DFT results

When one N atom on free-standing monolayer h-BN, single B vacancy with 3 rim atoms replaced by O is calculated with rev-vdW-DF2 on r2SCAN+rVV10 geometries (remark: barely checked against measurements; bonds of the sheet break open; a lower state that displaces an atom of the sheet isn't counted), the deepest-site binding energy relative to ½ N2 (negative if favourable) is 4.30 eV and the ΔE_trap at the deepest site (relative to a pristine-sheet adatom, negative if trapped) is -0.30 eV.